Calculated properties

Task: estimate the EAM (force field) result for a Fe4Pt4Ni(100) slab (I4/mmm, no. 139) (8.1 Å slab).
Answer: surface energy per unit area 2.9 J m⁻²

Task: estimate the HSEsol result for a Co6Ni3Cu(110) slab (Amm2, no. 38) (7.6 Å slab) (remark: doubtful: the run may have ended in a false, metastable or unconverged electronic or spin state).
Answer: WF 4.3 eV